At the r2SCAN level, a neutral Te interstitial in CdZnTe2 in R3m (28-atom cell) shows a largest shift of a host atom of 1.355 Å.

At the PBEsol level, an Oᵢ[0] center in O₆PbSrTi₂ in Amm2 (30-atom supercell) shows a largest shift of a host atom of 0.840 Å.